Simulation summary

- reaction SiH2I2* → SiHI2* + H* on Si-terminated IrSi(011) (axes b < a < c) precovered with 2.5 CH2CHCH2 per nm², 1.57 nm² cell: harmonic transition-state theory on rev-vdW-DF2 (remark: this method missed its lab check on clean surfaces' barriers; the layer rearranges into a higher form than its reference, and a lower one may exist) log10 of the backward rate constant in s⁻¹ (300 °C, per site at unit coverages) -5.3
- indium zinc oxide (amorphous, 1 In per 2 Zn), Zn atom (with a share of the trapped electrons; neighbours O at 1.98, 2.03 and 2.19 Å; nearest metal Zn at 2.60 Å; 1.46 Å from the defect) at an O vacancy with one H 2.9 Å away (charge -1; as H on metal; the missing O was bonded to 4 Zn; the metals nearest to the vacant site are Zn at 1.5 Å, Zn at 1.6 Å, Zn at 1.8 Å, Zn at 2.3 Å and Zn at 3.2 Å): DFT (r2SCAN) (remark: a learned potential made the glass; it may ionize in a larger cell; metals trap two of the electrons, and in HSE06 such forms are almost never as stable as charge +1) gain of s electrons in the atom's sphere (relative to the same atom without the defect) 0.07
- hydroxylated hexagonal La2O3(0001), with 10.0 OH per nm², reaction OH* + phenol → OPh* + H2O (surface group's replacement), 1.20 nm² cell: transition-state theory on r²SCAN+rVV10 (remark: not checked against measurements; a barrierless path may exist; a higher saddle may lie on the way; the product isn't quite the equation's; the products lie above the transition state; the saddle covers only a later part of the step) log10 of the rate constant of crossing the barrier in s⁻¹ (from an intermediate, 100 °C) 11.6, log10 of the rate constant of crossing the barrier in s⁻¹ (from an intermediate, 200 °C) 11.7, log10 of the rate constant of crossing the barrier in s⁻¹ (from an intermediate, 300 °C) 11.8, log10 of the rate constant of crossing the barrier in s⁻¹ (from an intermediate, 400 °C) 11.8
- p(2×1)-O/Mo(110) (0.5 ML, threefold hollow), Cl atom (bonded to Hf, and to 2 Mo of the surface) of intact adsorbed HfCp2Cl2, coverage 0.89 per nm²: PBEsol ΔSCF on r²SCAN+rVV10 geometries (remark: its lab check passed, but had no case like this) core-level Cl 2p3/2 binding energy (from the Fermi level, calibrated to one measured line) 199.01 eV
- AlCTa<sub>2</sub> (P6<sub>3</sub>/mmc, no. 194), Ge substitutional on C: PBEsol on r²SCAN geometries (remark: not checked against measurements) solution energy (against bulk Ge and diamond) 4.87 eV
- substitutional F at the O site in a-InGaZnO with In:Ga:Zn = 3:1:1: hybrid DFT (HSE06) (remark: a learned potential made the glass; not checked against measurements; a lower hop is often missed; one hop doesn't show how mobile it is) standard deviation over sites of the lowest single-hop barrier (charge +1, F moves to another place) 0.70 eV
- m-hafnium(IV) oxide, Ca substitutional on Hf next to interstitial H, net spin 1 μB at charge 0 and 0 μB at charge -1: DD-r²SCAN (remark: one charge is never the lowest (negative U); the host also self-traps holes; from an extrapolated curve; such barriers missed their lab check, and real ones can be far lower) classical capture barrier from the configuration-coordinate curves (hole capture at charge -1) 0.00 eV, Marcus capture barrier (hole capture at charge -1) 0.01 eV
- dissociation of adsorbed Co(CH<sub>2</sub>CHCH<sub>2</sub>)(CO)<sub>3</sub> into adsorbed Co(CO)<sub>3</sub> and CH<sub>2</sub>CHCH<sub>2</sub> on the Co/Si-terminated CoSi(100) surface bearing 2.6 N(CH<sub>3</sub>)<sub>2</sub> per nm², 1.56 nm² cell: RPBE//rev-vdW-DF2 (remark: an adsorbed state may be short-lived; the path may rise further; only an estimate, as no saddle converged; further bonds break past the saddle; the reactant is unbound in this method, so this means little) activation barrier from the adsorbed reactant 0.40 eV
- (Li, Ta)-codoped GaN in the rocksalt structure (16.7% and 16.7% of cation sites, respectively), stress-free, one quasi-random Ga32Li8Ta8N48 cell: DFT-LDA (remark: the same calculation in HSE06 missed its lab check) calculated band gap (counting any defect levels) 1.5 eV
- aqueous H<sub>2</sub>O<sub>2</sub>/NH<sub>3</sub> oxidation of the Si-H bond, with Si(OSiH<sub>3</sub>)<sub>2</sub>(SiH<sub>3</sub>)-H as a cluster model of the native oxide of silicon, 3 further explicit waters, etchant at 1 mol/L, its parts already together, multistep oxidation: PBE0-D3(BJ)/SMD//B3LYP-D4 (remark: this method missed its lab check) Gibbs energy of the reactant complex relative to the separated reactants (25 °C) 29.9 kJ/mol, Gibbs energy of the first transition state relative to the separated reactants (Si-O forms and H transfer, 25 °C) 41.1 kJ/mol, Gibbs energy of the intermediate relative to the separated reactants (adduct, 25 °C) 27.2 kJ/mol, Gibbs energy of the second transition state relative to the separated reactants (H-O forms, Si-H breaks, O-O breaks and H transfer, 25 °C) 61.4 kJ/mol, Gibbs energy of the product complex relative to the separated reactants (25 °C) -434.1 kJ/mol
- Si-Si bond cleavage by aqueous HF in the Si(OH)<sub>3</sub>-Si(SiH<sub>3</sub>)<sub>2</sub>GeH<sub>3</sub> cluster model of SiGe, 3 further explicit waters, etchant at 1 mol/L, associative path: ωB97M-V/SMD//B3LYP-D4 (remark: this method missed its lab check) Gibbs energy barrier at 25 °C (largest rise from the reactants or any minimum reached first) 49.8 kJ/mol, log10 of the Eyring rate per bond in s⁻¹ (25 °C, 1 mol/L of etchant) 4.1, log10 of the second-order Eyring rate constant per bond in L mol⁻¹ s⁻¹ (25 °C, dilute limit) 4.1
- one Cr atom on free-standing pristine monolayer WSe<sub>2</sub> in the 1H phase, under 2% biaxial tension, where it lands, in a periodic sheet of 81 atoms: HSE06+rVV10 on r²SCAN+rVV10 geometries highest filled level relative to the vacuum (on the atom's side) -4.03 eV, lowest empty level relative to the vacuum (on the atom's side) -3.78 eV
- Li on Ti's site in amorphous Ru50Ti50, mean over sites: RPBE on r²SCAN geometries (remark: not checked against measurements; a learned potential made the glass; only 1 site gave a value) substitution energy (against bulk Li and bulk Ti) 1.28 eV
- clean TiN(100), N atom (in C9H17N2Zr; bonded to 2 C and Zr, and to Ti of the surface; one of 2 alike) of the adsorbed product of the step ZrCp(NMe2)3 → Zr(C5H5)(NMe2)2* + NMe2*, coverage 0.86 per nm²: r²SCAN+rVV10 (remark: the program warned about the relaxation's electronic state; the product may have lower forms) bond length N-C 1.46 Å, bond length N-Zr 2.22 Å, bond length N-Ti (to the surface) 2.25 Å, height above the adsorbate-free surface's top heavy atom 2.2 Å
- clean Ir(111), band of the C-C stretch of CH bonded to two C and Co (the lower in wavenumber of 2 such; one mode per cell) at the reacting site after the step CoCp(CO)2 → Co(C5H5)(CO)* + CO*, 1.0 nm² cell: rev-vdW-DF2 (remark: the product may have lower forms) mean length of the stretching bonds 1.430 Å
- low-density amorphous InGaZnO<sub>4</sub> (5.53 g/cm³) with an O vacancy, 168-atom sample no. 3: r²SCAN + transition-state theory (remark: a learned potential made the glass; not checked against measurements; corrected for the glass's own relaxation) log10 of the defect's diffusivity in cm²/s (at 100 °C, Fermi level at the conduction band minimum, with trapping at charge 0) -17.8, log10 of the defect's diffusivity in cm²/s (at 200 °C, Fermi level at the conduction band minimum, with trapping at charge 0) -14.4, log10 of the defect's diffusivity in cm²/s (at 300 °C, Fermi level at the conduction band minimum, with trapping at charge 0) -12.2, log10 of the defect's diffusivity in cm²/s (at 400 °C, Fermi level at the conduction band minimum, with trapping at charge 0) -10.7
- a shorted capacitor of polar (Pca21) Hf0.5Zr0.5O2 (001) between Si-ended CoSi2(001) electrodes, 8 cation planes thick, ordered alloy, fluorite-type CoSi2 strained to fit the film, abrupt single-domain model, polarization counted from cubic fluorite, with 1/2 O added for each outermost cation at its top interface, polarized toward the top interface: r²SCAN+rVV10 (remark: not checked against measurements; the electrode is strained by up to 5.1%) out-of-plane electric field in the film (negative if it opposes the polarization) -2.4 MV/cm
- tetragonal (P42/nmc) ZrO2 with Al on 12.5% of the cation sites and compensating vacancies on 3.12% of the O sites, with the dopants clustered on neighbouring sites, stress-free, Zr28Al4O62 cell: hybrid DFT (HSE06) (remark: not checked against measurements; the tetragonal cell is distorted, and is tetragonal only on average) mean optical permittivity 4.45
- gaseous Sb(NMe2)3, name: tris(dimethylamido)antimony: G0W0@ωB97X-D3(BJ)//ωB97X-D3(BJ) (remark: not checked against measurements) binding energy of occupied level 8 (counted from the highest, with levels of like energy grouped) 13.0 eV, binding energy of occupied level 9 (counted from the highest, with levels of like energy grouped) 13.6 eV, binding energy of occupied level 10 (counted from the highest, with levels of like energy grouped) 14.0 eV, binding energy of occupied level 11 (counted from the highest, with levels of like energy grouped) 14.5 eV, binding energy of occupied level 12 (counted from the highest, with levels of like energy grouped) 14.8 eV, binding energy of occupied level 13 (counted from the highest, with levels of like energy grouped) 15.2 eV
- free-standing (201) slab of antipolar orthorhombic (Pbca) ZrO<sub>2</sub> with 8 cation layers, indexed on a 10.1 × 5.3 × 5.1 Å cell, with 6 H2O taken up on each face per 75 Å² cell: r²SCAN on r²SCAN+rVV10 geometries (remark: the same calculation in r2SCAN+rVV10 missed its lab check) surface energy (mean of both faces, relative to the crystal and free H2O at 0 K) -0.1 J/m², energy change from the bare film (per H2O taken up, negative if favorable) -1.303 eV
- dinickel silicide (Pnma, no. 62), unsupported nanowire of diameter 0.76 nm with its axis along [001], made, 30 atoms per repeat, as Ni20Si10: PBEsol on rescaled r²SCAN geometries (remark: this method missed its lab check on elements' work functions) work function 4.76 eV
- added chlorine atom in amorphous W<sub>4</sub>N, in one cell, at the highest saddle of the easiest endless path, with nearby atoms W 2.29, W 2.33, W 2.37, N 2.58, W 2.58, W 2.83, W 2.90 Å away, without zero-point energy: PBEsol on rescaled r²SCAN geometries (remark: not checked against measurements; for H in metallic glasses such barriers are mostly above the measured ones; a learned potential made the glass) activation energy of permeation (per atom, from Cl2 gas) 2.84 eV, activation energy of diffusion 2.83 eV
- non-polar Pbcn phase of HfO<sub>2</sub> with 6.25% of the cations replaced by Y and 6.25% by Nb, clamped to the polar phase's (001) plane at -2% biaxial strain, in its own lowest orientation, one quasi-random Hf28Y2Nb2O64 cell: DFT (r2SCAN) (remark: not checked against measurements) shortest edge of the pseudocubic cell 4.942 Å, middle edge of the pseudocubic cell 5.152 Å, longest edge of the pseudocubic cell 5.759 Å
- a single W adatom at an A step (with a square microfacet) of Cu(111): transition-state theory on PBEsol with r²SCAN+rVV10's prefactor (remark: the same calculation in r2SCAN+rVV10 missed its lab check on barriers; the adatom is metastable, as it's lower once it enters or rearranges the surface; the prefactor is assumed, and may be tenfold off; only a scale, as the barrier is under 3 kT) rate per path of descending the step by exchange (25 °C) 7e+11 s⁻¹, rate per path of descending the step by exchange (100 °C) 7.8e+11 s⁻¹, rate per path of descending the step by exchange (250 °C) 8.7e+11 s⁻¹, rate per path of descending the step by exchange (400 °C) 9.3e+11 s⁻¹